Computed values

At the SevenNet-0+D3(BJ) (machine-learned potential) level, a two-dimensional crystal of Pd2GeO6 (No. 12) (1 ML) shows a formation energy of -0.66 eV/atom. At the PBEsol level, a substitutional silicon impurity at the aluminum site (site 3 of 6) in RuCu3Al6 (No. 156) (1 out of 24) shows a density of states within about 0.4 eV of the Fermi level of 0.210 states/eV per atom. At the PBEsol level, a (100)-oriented Fe3PtNi2 surface (No. 51) (film thickness 7.3 Å) shows a work function of 4.87 eV. At the r2SCAN+SOC level, the (001) surface of TaRh (P2/m) (11.3 Å film) shows a density of states within about 0.2 eV of the Fermi level of 0.694 states/eV per atom. According to vdW-DF3-opt1, a substitutional copper impurity at the titanium site in NiAs-type TiSe (1 out of 18) has a substitution energy of 2.33 eV. According to LDA, a neutral vacant selenium site (site 3 of 3) in Cd4SnSe5 (No. 12) (supercell size: 30 atoms, reference: pure elements) (remark: doubtful: it includes the strain energy of another functional's geometry) has a formation energy of 2.17 eV. At the HSE06 level, Sr2Au4Al3Ge (No. 115) shows a density of states within about 0.4 eV of the Fermi level of 0.348 states/eV per atom. According to r2SCAN+rVV10, a (010)-oriented ordered Mg0.5Cd0.5Se surface (No. 8) (film thickness 10.6 Å) has a surface energy of 0.56 J/m2. At the HSEsol level, Yb5Ag3 (No. 69) shows a density of states within about 0.4 eV of the Fermi level of 0.519 states/eV per atom. According to r2SCAN, Ru2Rh2Co5 (No. 44) has a mean distance from Ru to its 12 nearest neighbours of 2.608 Å. According to DD-r2SCANH, CaGa2AsPO7 (No. 146) has a calculated band gap of 6.37 eV. According to r2SCAN, a neutral vacant zirconium site (next to 4 Mg and 8 Zr) in MgZr3 (No. 123) (supercell size: 36 atoms) has a mean outward shift of the defect site's first shell of neighbours of -0.003 Å and a largest shift of a host atom of 0.035 Å. According to PBEsol, the (100) surface of UCuPO (P4/nmm) (7.4 Å film) has a surface energy of 1.60 J/m2. At the HSE06 level, a neutral vacant zinc site in CuZn2Al (No. 139) (supercell size: 36 atoms, reference: pure elements) (remark: doubtful: it includes the strain energy of another functional's geometry) shows a formation energy of 0.28 eV. According to HSE06, NaHg2GaO4 (No. 121) has an electron effective mass of 0.20 m_e. At the r2SCAN level, the (101) surface of TiW4 (I4/m) (8.6 Å film) shows a density of states within about 0.2 eV of the Fermi level of 0.791 states/eV per atom. According to r2SCAN, a (010)-oriented Cs4IrO4 surface (No. 12) (film thickness 13.3 Å) has an ionization potential of 2.85 eV. According to r2SCAN+SOC, a substitutional aluminum impurity at the gallium site in Zr3GaN2 (No. 194) (1 out of 6) has a density of states within about 0.4 eV of the Fermi level of 0.409 states/eV per atom. At the r2SCAN level, a (010)-oriented La6AgIn5 surface (No. 65) (film thickness 8.2 Å) shows a calculated band gap of 0.00 eV. At the r2SCAN level, a neutral vacant silver site in Pd4Ag (No. 166) (35-site supercell, μ_Pd at the Pd-rich limit) shows a formation energy of 1.06 eV. According to TASK, ordered PtS0.75Te1.25 (No. 156) has a density of states within about 0.4 eV of the Fermi level of 0.294 states/eV per atom. According to PBEsol, Ba2Au (No. 227) has a lowest optical phonon at the zone centre (negative if imaginary) of 29.85 cm⁻¹. According to r2SCAN, a substitutional antimony impurity at the nickel site in Cr3Si-type V3Ni (dopant: Sb, 12.5%) has a density of states within about 0.4 eV of the Fermi level of 1.207 states/eV per atom. At the HSE06 level, Si substituting for Ga (site 1 of 3) in a sheet of InGa3Se4 (8.33% Si) (remark: doubtful) shows a work function of 3.91 eV. According to HISS, a substitutional molybdenum impurity at the palladium site (9-fold site) in Pd3Pb2Te2 (No. 59) (1 out of 12) has a density of states within about 0.4 eV of the Fermi level of 0.263 states/eV per atom. At the rVV10 level, a neutral hafnium antisite on the zirconium site in ordered Hf0.25Zr0.75Se2 (No. 166) (supercell size: 24 atoms, reference: pure elements) shows a formation energy of 0.11 eV. At the PBEsol level, the (010) surface of Ba3Ge4 (Immm) (5.0 Å film) shows a work function of 2.44 eV. According to HSE06, a (100)-oriented TaNb3Mo surface (No. 2) (film thickness 10.3 Å) has a density of states within about 0.2 eV of the Fermi level of 0.792 states/eV per atom. At the rVV10 level, a two-dimensional crystal of gamma-PdCl2 (4 layers thick) shows an electron affinity of 5.94 eV. According to r2SCAN, a neutral vacant magnesium site (next to 4 Se and 2 Te) in Mg2Pb2Se3Te (No. 1) (supercell size: 32 atoms, reference: pure elements) has a formation energy of 3.12 eV. At the HSEsol level, a neutral vacant gold site (site 6 of 7) in PdAu14In (No. 38) (supercell size: 32 atoms) shows a density of states within about 0.4 eV of the Fermi level of 0.225 states/eV per atom. At the LDA level, a neutral P-on-Al antisite (site 5 of 6) in GaAl6PAs6 (R3m) (42-atom cell, from the pure elements) (remark: doubtful: it includes the strain energy of another functional's geometry) shows a formation energy of 2.66 eV.